At the r2SCAN level, YSc4Mg (P4/mmm) shows a real part ε1 of the complex permittivity for 633 nm light of -3.5 and an imaginary permittivity ε″ at 633 nm of 17.
According to r2SCAN, orthorhombic intermetallic Ag3Zn (Pmmn) has a real part ε1 of the complex permittivity for 633 nm light of -23 and an imaginary permittivity ε″ at 633 nm of 4.6.
According to r2SCAN+rVV10, tetragonal intermetallic YInBi2 (P4/mmm) has a real part ε1 of the complex permittivity for 633 nm light of -12 and an imaginary permittivity ε″ at 633 nm of 16.
According to r2SCAN, tetragonal intermetallic Mg2HfFeRh4 (P4/mmm) has a real part ε1 of the complex permittivity for 633 nm light of 1.5 and an imaginary permittivity ε″ at 633 nm of 22.
According to r2SCAN, tetragonal niobium tungsten germanide Nb4WGe3 (I4/mcm) has a real part ε1 of the complex permittivity for 633 nm light of 3.8 and an imaginary permittivity ε″ at 633 nm of 26.
According to r2SCAN+rVV10, monoclinic AgTeCl (C2/m) has a real part ε1 of the complex permittivity for 633 nm light of 4.9 and an imaginary permittivity ε″ at 633 nm of 3.4.
According to r2SCAN, tetragonal intermetallic Y2ScGa2 (P4/mbm) has a real part ε1 of the complex permittivity for 633 nm light of -5.3 and an imaginary permittivity ε″ at 633 nm of 11.
At the r2SCAN level, tetragonal intermetallic Ti2NbFe3 (P4/mmm) shows a real part ε1 of the complex permittivity for 633 nm light of 2.7 and an imaginary permittivity ε″ at 633 nm of 21.
At the r2SCAN level, tetragonal intermetallic SrIrSn5 (P4/mmm) shows a real part ε1 of the complex permittivity for 633 nm light of -2.4 and an imaginary permittivity ε″ at 633 nm of 26.
At the r2SCAN level, tetragonal lanthanum magnesium gold germanide La2MgAu3Ge4 (P-4m2) shows a real part ε1 of the complex permittivity for 633 nm light of 3.5 and an imaginary permittivity ε″ at 633 nm of 21.
According to r2SCAN, SrPdIn2Si (I4mm) has a real part ε1 of the complex permittivity for 633 nm light of 8.8 and an imaginary permittivity ε″ at 633 nm of 25.
According to r2SCAN, CaAg4ZnGa2 (R-3m) has a real part ε1 of the complex permittivity for 633 nm light of -14 and an imaginary permittivity ε″ at 633 nm of 14.
According to r2SCAN+U+rVV10, cubic rubidium sodium manganese bromide Rb2NaMnBr6 (Fm-3m) has a real part ε1 of the complex permittivity for 633 nm light of 2.4 and an imaginary permittivity ε″ at 633 nm of 0.16.
According to r2SCAN, orthorhombic intermetallic Mg4In3 (Immm) has a real part ε1 of the complex permittivity for 633 nm light of -35 and an imaginary permittivity ε″ at 633 nm of 28.
At the r2SCAN+rVV10 level, cubic neptunium telluride NpTe (Pm-3m) shows a real part ε1 of the complex permittivity for 633 nm light of 7.4 and an imaginary permittivity ε″ at 633 nm of 7.1.
According to r2SCAN, monoclinic intermetallic La2RhZn (P2_1/m) has a real part ε1 of the complex permittivity for 633 nm light of -3.9 and an imaginary permittivity ε″ at 633 nm of 15.